At the DFT (PBE) level, bcc niobium shows an average DOS within approximately ±0.2 eV of the Fermi level of 1.546 states/eV per atom and a mean carrier speed at the Fermi energy of 5.509 10⁵ m/s.

According to DFT (PBEsol), TaMoC2 (tantalum molybdenum carbide) (P4/mmm, no. 123) has an average DOS within approximately ±0.2 eV of the Fermi level of 0.449 states/eV per atom, a mean carrier speed at the Fermi energy of 7.024 10⁵ m/s, a Voigt–Reuss–Hill shear modulus of 212.9 GPa, a Hill-averaged Young's modulus of 531.0 GPa, an elastic modulus C11 of 627.2 GPa and an elastic modulus C12 of 306.1 GPa.